Crystal; Symmetry; System; Functional; Calculated band gap [eV]
tetragonal AuCu₂VSe₄; P4̄2m, tetragonal; in the AgCu₂VSe₄ lattice; hybrid DFT (HSE06); 1.52
Cd2Mg3ZnS2Se4; P1; -; hybrid DFT (HSE06); 2.81
tetragonal La₃RuZn₂; P4/mmm, tetragonal; (001) biaxial strain, ε = -1.6%; DFT (r2SCAN); 0.00
monoclinic Ba₂TcH₇; Cm, monoclinic; +4.5% shear, axes [001] and [010]; B1WC; 2.68
monoclinic Pb₂Sn₂SeSTe₂; P2/m, monoclinic; -; DFT (LDA); 0.00
tetragonal RuIr₃; I4/mmm, tetragonal; -; hybrid DFT (HSE06); 0.00
BaLaRh2Ge2; P4mm; -; r²SCAN+SOC; 0.00
trigonal CrGa₂S₄; P3̄m1, trigonal; (0001) biaxial strain, ε = -0.75%; rVV10; 0.00
hexagonal molybdenum dinitride; P6̄m2, hexagonal; at 4 GPa; DFT (LDA); 1.01
tetragonal Cs₂CaMgSb₂; P4̄m2, tetragonal; -; r²SCAN0; 2.62
trigonal Al₂B₆N₅P₃; P3m1, trigonal; (0001) biaxial strain, ε∥ = -4.5%, ε⊥ = 0; TASK; 0.00
monoclinic K₂MgGeSeS₃; Cm, monoclinic; -; hybrid DFT (HSE06); 3.69